Formula  Space group  Functional  Remark  Enthalpy of formation [eV atom⁻¹]
NaLa2TaS3O3  Pc  BEEF-vdW  doubtful: it includes the strain energy of another functional's geometry  -2.41